Computed values

monoclinic Cu2Cr3TaS8 in P2/m, #10 / r²SCAN+rVV10 (remark: not the ground state) / electronic density of states near the Fermi level (within about 0.4 eV) 0.112 states/eV per atom / spin polarization P close to the Fermi level 16.20 % / largest atomic spin magnetic moment 2.832 μ_B
tetragonal Rh3Cu(100) slab in I4/mmm, #139, 5.6 Å thin film / PET-OMat-S (machine-learned potential) / surface formation energy 2.07 J m-2
rhombohedral Ca4S3 in R-3m, #166 / r2SCAN / electronic density of states near the Fermi level (within about 0.2 eV) 0.172 states/eV per atom
cubic ordered Mg0.25Zn0.75S in P-43m, #215, Cl substitutional on S (Cl_S), sublattice concentration 1/16 / r2SCAN / a 5.501 Å / average distance from the impurity site to the 4 nearest atoms 2.607 Å / change in cell volume per atom 2.375 %
monoclinic BaLaAgS3 in P21/m, #11 / MACE-MPA-0 (machine-learned potential) / lowest optical phonon frequency at Γ (imaginary shown as negative) 50.59 cm-1
monoclinic Fe2Pd2Ni5 in C2/m, #12 / PBEsol / mean atomic volume 11.6 Å3/atom
cubic Ba2TiTaO6 in Fm-3m, #225, W substitutional on Ta (W_Ta), sublattice concentration 1/4 / LDA / electronic density of states near the Fermi level (within about 0.4 eV) 0.238 states/eV per atom
rhombohedral La4ZnAl2(10-11) slab in R-3m, #166, 13.4 Å thin film / HSE06 / electronic density of states near the Fermi level (within about 0.2 eV) 0.779 states/eV per atom
CaF2 in Fm-3m, Cd substituting for Ca, 1 in 16 / HSE06 / a 5.465 Å / average distance from the impurity site to the 8 nearest atoms 2.359 Å / change in cell volume per atom -0.157 %
dicobalt boride (Co2B) in I4/mcm, sodium on the cobalt site, site fraction 1/16 / HSE06 (remark: doubtful: the cell isn't fully relaxed) / electronic density of states near the Fermi level (within about 0.4 eV) 0.193 states/eV per atom / spin polarization P close to the Fermi level 17.59 % / total spin magnetic moment of the cell 24.16 μ_B / largest atomic spin magnetic moment 2.013 μ_B
Cu3Au-type NbIr3, Mg substitutional on Ir (Mg_Ir), doped with 8.33% magnesium / M11-L / electronic density of states near the Fermi level (within about 0.4 eV) 0.371 states/eV per atom
tetragonal Ir2CuO6 in P42/mnm, #136, S substitutional on O (S_O) (site 1 of 2), sublattice concentration 1/24 / vdW-DF3-opt1 / electronic density of states near the Fermi level (within about 0.4 eV) 0.663 states/eV per atom